At the r²SCAN+SOC level, C<sub>4</sub>CrHfSi<sub>2</sub> [P3m1, trigonal] shows a maximum spin magnetic moment on a single atom of 2.193 μ_B and a maximum magnitude of the site-projected orbital moment of 0.008 μ_B. At the r²SCAN+rVV10 level, Cd<sub>4</sub>MnSe<sub>2</sub>Te<sub>3</sub> [Imm2, orthorhombic] (remark: not the ground state) shows a maximum spin magnetic moment on a single atom of 4.552 μ_B. According to HSE06+D3(BJ), As<sub>2</sub>FeO [Pmc2<sub>1</sub>, orthorhombic] (-1.2% uniaxial deformation along [100]) has a maximum spin magnetic moment on a single atom of 3.507 μ_B. At the SOGGA level, O<sub>6</sub>PbRuTe [P312, trigonal] (-1% isotropic strain within the (0001) plane) shows a maximum spin magnetic moment on a single atom of 1.381 μ_B, a strain energy of 2.475 meV atom⁻¹ and a mean in-plane stress (negative in compression) of -2.666 GPa. According to PBEsol+U, rhombohedral F<sub>3</sub>Fe (remark: not the ground state) has a maximum spin magnetic moment on a single atom of 4.565 μ_B. As measured, F3Fe (R-3c) has an ordered moment of 4.45 μB (rhombohedral, for Fe, neutron diffraction). At the PBEsol0 level, CrLa<sub>2</sub>MoO<sub>8</sub> [C2, monoclinic] shows a maximum spin magnetic moment on a single atom of 1.851 μ_B. According to LDA, F<sub>6</sub>Li<sub>2</sub>MoNa [R-3, rhombohedral] (-1.5% uniaxial deformation along [0001]) has a maximum spin magnetic moment on a single atom of 2.482 μ_B. According to LDA, InGeCrF6 [P3] has a maximum spin magnetic moment on a single atom of 2.697 μ_B.